C1 Ta1 [Fm-3m], Cr interstitial defect
functional: optB86b-vdW on r2SCAN geometries
remark: not checked against measurements
E_sol(Cr) vs. bulk Cr: 6.98 eV

4H-SiC [P63mc], Ta on C's site, 4H polytype, quasi-cubic (k) C site, charge +2, 1 unpaired electron, Ta relaxed off the site
functional: r2SCAN + T-matrix
remark: not checked against measurements; the defect's scattering is probably a little low; a charged defect's resonance can depend on the cell's size; leaves out scattering by the defect's spin or reorientation
lowest resonance frequency of phonon scattering from scattering phase shifts, sharp and broad resonances alike: 2.9 THz

elementary step SiH2Cl2(ads) → SiHCl2(ads) + H(ads) on CsCl-structured RuSi(110) terminated by both Ru and Si, at a trimethylenemethane precoverage of 2.1 nm⁻², 0.97 nm² cell, tmm: trimethylenemethane
functional: r2SCAN+rVV10//rev-vdW-DF2
remark: the same calculation in rev-vdW-DF2 missed its lab check on clean surfaces' barriers; the surface itself rearranges; the layer rearranges into a higher form than its reference, and a lower one may exist
ETS − E(separately adsorbed products): 0.82 eV
ETS relative to the gas-phase reactant: -1.16 eV
coverage-induced shift of the transition-state energy from its clean-surface value, both relative to the gas phase: 0.35 eV

adsorbate-free W(110), C atom (in CH3O; bonded to 3 H and O) of reacted Si(nPr)(OMe)3 (split into C5H13O2Si (on W) and CH3O (on W)), coverage 0.67 × 10¹⁴ cm⁻²
functional: RPBE ΔSCF on r2SCAN+rVV10 geometries
remark: its lab check passed, but had no case like this; other products may be lower
C 1s binding energy (referenced to the Fermi level, calibrated to one measured line): 285.96 eV

Zn on Si's site near the interface of amorphous SiO2 on amorphous InGaZnO4 (model 2), 1.6 Å into the amorphous SiO2 from interface 2, at a site bonded to 4 O
functional: TASK
remark: one site in one model; one charge is only metastable; includes a wider rearrangement of the stack; involves a charge at which the stack's own anions bond to each other; not converged with the cell's size; the same calculation in HSE06 missed its lab check
(+2/+1) charge transition level above the a-InGaZnO4 VBM: -0.57 eV

aqueous OH⁻ attack breaking the Ge-O bond of GeH(SiH3)2-OH (SiGe cluster model), associative pathway, 3 additional explicit waters, etchant concentration 1 mol/L
functional: LC-ωPBE-D3(BJ)/SMD//B3LYP-D4
remark: this method missed its lab check
free energy of the pre-reaction complex with respect to the isolated reactants at 25 °C: 13.8 kJ mol⁻¹
Gibbs free energy difference ΔG at 25 °C of transition state 1 (Ge-O formation accompanied by H transfer) with respect to the sum of the isolated reactants: 37.2 kJ mol⁻¹
relative Gibbs energy of the intermediate adduct (25 °C, separated reactants taken as zero): 37.3 kJ mol⁻¹
free-energy change from the separated reactants to the second transition state (Ge–O bond scission accompanied by hydrogen transfer) at 25 °C: 41.8 kJ mol⁻¹
Gibbs free energy change from the separated reactants to the product complex at 25 °C: 13.2 kJ mol⁻¹

otherwise clean silicon (001)-(2×1) surface, reaction AsH* → As* + H* (decomposition of an adsorbed fragment; the group's H moves to a surface Si atom that is two bonds from its site) bridging the two atoms of one dimer (Si and Si), 2.36 nm² surface cell
functional: HSE06-D3(BJ)//r2SCAN+rVV10
remark: r2SCAN+rVV10 missed its lab check on barriers; a spin crossing wasn't calculated; the path was followed in a higher electronic state
forward activation energy: 0.80 eV

bixbyite In2O3 [Ia-3], Tc atom occupying an In lattice site, In site, CN = 6 (O), d_avg = 2.19 Å, M = 1 μB (q = +3), 2 μB (q = +2)
functional: DD-r2SCAN
remark: from an extrapolated curve; such barriers missed their lab check, and real ones can be far lower
classical electron-capture energy barrier from the crossing of the configuration-coordinate curves, initial charge +3: 0.43 eV

N3 Nb4 [I4/mmm], vanadium diffusion by exchange with a vacancy, Nb-site substitutional–vacancy pair, vacancy also on the Nb site
functional: r2SCAN
remark: this method missed its lab check
Q at fixed vacancy concentration: 3.32 eV

wurtzite AlN [P6_3mc], Na atom occupying an Al lattice site, charge state -1, total spin 1/2, point group approx. Cs
functional: DD-PBE0 on HSE06 geometries
combined contribution of all aluminum atoms to the net spin magnetisation: 0.00 electrons
combined contribution of all nitrogen atoms to the net spin magnetisation: 0.97 electrons
combined contribution of all sodium atoms to the net spin magnetisation: 0.03 electrons

Al(CH3CH(CH2)CH3)Cl2 adsorbed on Al/Cu-terminated η2-CuAl(001) (axes b < c < a)
functional: optB88-vdW//rev-vdW-DF2
remark: the same calculation in rev-vdW-DF2 missed its lab check
ΔE_ads (negative for stable adsorption): -2.33 eV
energy of formation from Al(s), CH4(g), HCl(g) and H2(g): -2.20 eV

single adatom of S on a one-layer-thick WSe2 sheet
functional: transition-state theory on rev-vdW-DF2 with r2SCAN+rVV10's prefactor
remark: the same calculation in r2SCAN+rVV10 missed its lab check on barriers; the search for paths was incomplete; a saddle lies slightly off the traced path; assumes that the spin changes freely along the path
jump rate per path along the easiest diffusion direction at 25 °C: 6.2e-07 s⁻¹
jump rate per path along the easiest diffusion direction at 100 °C: 0.0048 s⁻¹
jump rate per path along the easiest diffusion direction at 250 °C: 130 s⁻¹
jump rate per path along the easiest diffusion direction at 400 °C: 39000 s⁻¹